r²SCAN+rVV10 gives Ag2CdSiTe2Se2 (space group Fmm2, orthorhombic) a conduction-band effective mass of 0.12 m₀.
r²SCAN+U predicts that CaMnB2O5 (space group P21/c) has a Mn 3d orbital occupancy per atom of 5.2, an occupied Mn 3d band center relative to the valence band maximum of -2.17 eV, a B 2p orbital occupancy per atom of 1.1, an occupied B 2p band center relative to the valence band maximum of -6.08 eV, an O 2p orbital occupancy per atom of 5.1 and an occupied O 2p band center relative to the valence band maximum of -4.28 eV.